When NiAsO3 [P2_1/c] (temperature: 300) is calculated with Boltzmann equation in r2SCAN+U (remark: without scattering by spins), the mean lattice thermal conductivity at 300 K by the Boltzmann equation in r2SCAN+U is 1.11 W/(m K), the lattice thermal conductivity in its worst direction at 300 K by the Boltzmann equation in r2SCAN+U is 0.84 W/(m K) and the ratio of the best direction's lattice thermal conductivity to the worst's at 300 K by the Boltzmann equation in r2SCAN+U is 1.61. When TaW [Imma] is calculated with DFT-r2SCAN, the bulk modulus is 254 GPa. When ordered Zr0.2Ti0.8C [C2/m] is calculated with DFT-r2SCAN, the energy of formation is -0.94 eV/atom. We ran Boltzmann transport at a constant relaxation time (r2SCAN's bands fitted to HSE06's, with spin-orbit coupling) on beta-FeSi2 (temperature: 600, bands: hse06, doping: 19) and found that its Seebeck coefficient with 10¹⁹ holes per cm³ at 600 K from the bands alone is 371 μV/K, its conductivity mass with 10¹⁹ holes per cm³ at 600 K is 0.59 mₑ, its complexity factor with 10¹⁹ holes per cm³ at 600 K is 1.9, its peak power factor with holes at 600 K for 10 fs is 34.8 μW/(cm K²), its peak power factor with holes at 600 K for 10 fs along the best axis is 43.1 μW/(cm K²) and its ratio of the best axis's peak power factor with holes at 600 K to the worst axis's at that doping is 1.9. We ran DFT-r2SCAN on Mg3TeSe2 [Cc] and found that its net moment is 0.00 μB/atom. We ran DFT-r2SCAN on the (01-11) surface of Ba3CdTa2O9 [P-3m1] and found that its surface energy is 1.08 J/m2. When MoLaO4(1 0 -2) surface [P2_1/c] is calculated with DFT-r2SCAN, the surface energy is 0.50 J/m2. When chalcopyrite AlAgSe2 is calculated with r2SCANh, the electronic permittivity is 5.76, the lowest optical vibration at Γ is 30 cm⁻¹ and the highest vibration at Γ, with the longitudinal shift is 396 cm⁻¹. When ZnCd2Se2S [Cmc2_1] is calculated with DFT-HSE06, the theoretical band gap is 2.03 eV. We ran HSE06+D3 on Sb2Se3 [R-3m] and found that its energy of formation is -0.26 eV/atom. Experimentally, Sb2Se3 (Pnma) has a formation enthalpy of -127.7 kJ/mol (298 K). We ran DFT-r2SCAN on Fe3Y [R-3m] and found that its density is 6.75 g/cm³, its energy above competing phases is 29 meV/atom, its cohesive energy is 4.52 eV/atom and its states at Fermi level is 0.59 per eV per atom. When Pd3Mg2Sb4 [I4/mmm] is calculated with DFT-r2SCAN, the density is 7.01 g/cm³, the energy above competing phases is 236 meV/atom, the cohesive energy is 3.20 eV/atom and the states at Fermi level is 0.39 per eV per atom. We ran DFT-r2SCAN on Cu2ZrGa [Fm-3m] and found that its shear modulus is 44 GPa and its Young's modulus is 120 GPa. When ZnAg3Ba3(1 0 0) surface [C2/m] is calculated with DFT-r2SCAN, the work function is 2.38 eV. When Ag2HgSiS4 [I-42m] is calculated with r2SCAN+rVV10, the shear modulus is 15 GPa and the Young's modulus is 42 GPa. When ThRbF5 [Pbcm] is calculated with DFT-r2SCAN, the density is 5.92 g/cm³, the energy above competing phases is 25 meV/atom and the cohesive energy is 5.64 eV/atom. When zincblende CdSe is calculated with an optimally tuned hybrid (PBE-based, with a spin-orbit correction), the theoretical excess of the least direct gap over the band gap, by the optimally tuned hybrid is 0.00 eV. When AuCo2Dy5 [I4/mcm] is calculated with r2SCAN+DMFT at 600 K with a fixed double counting, the resistivity's change with a tenth of the assumed scattering rate is 86 %. When ZrBaN2 [P4/nmm] is calculated with HSE06, with r2SCAN's spin-orbit correction, the theoretical band gap in the photodiode is 2.02 eV. We ran r2SCANh on Zn2AgBO4 [I-42m] and found that its static permittivity is 9.7. We ran DFT-r2SCAN on In2Y5O2(0 0 1) surface [Imma] and found that its surface energy is 0.98 J/m2. When HfZr2Zn [Cmcm] is calculated with DFT-r2SCAN, the net moment is 0.00 μB/atom. We ran DFT-r2SCAN on Ti3MgLa2Ca2O12 [P1] and found that its volume is 11.7 Å³/atom. When AgInSnSe4 [I-4] is calculated with r2SCAN+rVV10, the shear modulus is 15 GPa and the Young's modulus is 40 GPa.